* NbV2W3Mo6 (space group Cmmm), (010) surface, 4.7 Å film: PET-OMAD-S (machine-learned potential) surface formation energy 3.7 J m-2
* Ge2Nb2Ni (space group C2/m): HSE06 theoretical VBM–CBM gap 0.0 eV
* CuLuPbSe3 (space group Cmcm): WC cell volume per atom 23 Å³/atom
* CoGe2RuSr (space group I-4m2), (100) face, 8.2 Å slab: LDA ionization energy 4.3 eV
* As2CdLa2O2Zn (space group P-4m2), As(Zn)⁰ center, 32 atoms/cell: r2SCAN (remark: doubtful: the result may have an error that comes from the set-up or the analysis) average outward relaxation of the first-neighbor shell around the defect 0.094 Å
* Pb3SnS4 (space group C2/m), (010) surface, 4.1 Å film: r²SCAN+SOC (remark: doubtful: it includes the strain energy of another functional's geometry) surface formation energy 0.2 J m-2
* AuBr2Cl2Na5 (space group C2/m): SOGGA E_f -1.3 eV atom⁻¹
* AgMg2Ni (space group Fm-3m), Au(Ag) center, 1/8 substitution: r2SCAN electronic density of states near the Fermi level (within about 0.4 eV) 0.408 states/eV per atom
* CoGe2Ti (space group P4/nmm), (100) face, 5.5 Å slab: r2SCAN mean nearest-neighbour (NN) spacing 2.443 Å, slab thickness between the outermost nuclei 4.022 Å, minimum atomic pair distance r_min 2.267 Å
* Al5Co2Ir2Ni (space group P2/m): PET-OMat-S (machine-learned potential) Hill-averaged shear modulus GH 89.10 GPa, Young's modulus E in the Hill approximation 230.8 GPa, Poisson's ratio νH in the Hill approximation 0.295, polycrystalline longitudinal elastic wave velocity vl 5.784 km s⁻¹, speed of sound (shear waves, polycrystal) 3.118 km s⁻¹, Debye temperature from elastic wave velocities 445.2 K
* CaS5Sr4 (space group I4/mmm): PBEsol (remark: doubtful) effective mass of electrons 0.40 mₑ
* BCuSTe (space group I2_12_12_1): PBEsol cell volume per atom 17 Å³/atom
* HfMgZn (space group P4/nmm), (100) face, 9.6 Å slab: PBEsol electronic density of states near the Fermi level (within about 0.2 eV) 0.614 states/eV per atom
* AuBa2Si (space group R3m), (11-20) face, 6.7 Å slab: PBEsol surface formation energy 0.6 J m-2
* Rh5W (space group P-62m), V(Rh)⁰ center (next to 9 Rh and 3 W), 36-site supercell, μ_W at the W-rich limit: PBEsol formation energy E_f 1.7 eV
* Ru3ScTi2 (space group P4/mmm): r²SCAN+SOC E_f -0.8 eV atom⁻¹